Calculated properties

| compound | symmetry | system | theory | remark | result |
|---|---|---|---|---|---|
| zinc oxide | - | film, in (10-10) orientation,, about 14 Å thick, with Mg for the outermost Zn | r2SCAN | - | E_vac − E_CBM 3.79 eV |
| LaCo2Ge | R-3m | (11-20) surface, 8.1 Å film | vdW-DF | doubtful: it includes the strain energy of another functional's geometry | surface energy σ 1.29 J/m2 |
| GaAlO3 | P1 | neutral Ga vacancy (4-fold site), 30-atom cell | PBE | - | total spin magnetic moment of the cell 3 μB; maximum local spin moment 0.446 μB |
| Zr3ScN4 | Pm-3m | B substitutional on N (next to 2 Sc and 4 Zr), 1 in 16 | PBE | - | mean density of states in a window of roughly ±0.4 eV centred on EF 0.279 states/eV per atom |
| Li6VCl8 Suzuki phase | - | - | PBE | - | magnetic moment per atom 0.20 μ_B/atom |
| NbMoN2 | P-6m2 | (11-20) surface, 7.3 Å film | PBEsol | - | surface energy σ 2.01 J/m2 |
| InAlAsSb | R3m | neutral As vacancy, 28-atom cell | PBEsol | - | mean density of states in a window of roughly ±0.4 eV centred on EF 0.393 states/eV per atom |
| HfSn3Si2Ge2O16 | Pmm2 | - | vdW-DF-cx | doubtful: it includes the strain energy of another functional's geometry | enthalpy of mixing ΔH_mix from the Immm end members Sn2SiGeO8 and Hf2SiGeO8 4.982 meV/atom |